{"compound": "Hg2SiTe4", "space_group": "I-4", "system": "Al_Si, substitution level 1/5", "method": "r2SCAN", "substitution energy [eV]": -0.53}